| compound | space group | case | method | result |
|---|---|---|---|---|
| LiRh | P-6m2, no. 187 | (0001) in-plane biaxial strain of -2% | PBEsol | Fermi-surface average of v_F 4.706 10⁵ m/s; energy difference ΔE with respect to the unstrained lattice 15.19 meV atom⁻¹; average in-plane normal stress (+ tensile, − compressive) -9.644 GPa |
| PtSe2 (platinum(IV) selenide) | - | isolated sheet | PBE | electron affinity 4.36 eV |